First-principles data

| crystal | case | method | remark | O K-edge absorption cross section at the 1st of 3 peaks [Mb] | O K-edge absorption cross section at the 2nd of 3 peaks [Mb] | O K-edge absorption cross section at the 3rd of 3 peaks [Mb] |
|---|---|---|---|---|---|---|
| low-density a-InGaZnO4 model with ρ = 4.75 g·cm⁻³ | O atom (neighbours Ga at 1.87 Å (which has 4 O), In at 2.07 Å (5 O), In at 2.24 Å (6 O); 1.81 Å from the defect) at an O vacancy (charge +2; the missing O was bonded to 2 In and 1 Ga; nearest metals Ga at 2.1 Å, In at 2.3 Å, In at 3.2 Å, In at 3.2 Å and Zn at 4.0 Å), broadening = 1 eV, energy calibrated to expt. ZnO peak | r²SCAN with half a core hole | not checked against measurements; a learned potential made the glass; includes a lasting rearrangement of the glass | 1.08 | 1.16 | 0.79 |